- monoclinic W2SnS5Te in Cm, No. 8, two-dimensional (2D) nanosheet, 2-layer-thick film: HSE06 calculated lowest direct bandgap 0.830 eV
- monoclinic Sr2ScTiO6 in C2/m, No. 12, neutral V_O (4-fold site), 30-atom cell, μ_i = μ_i(pure element): r²SCAN formation energy -0.41 eV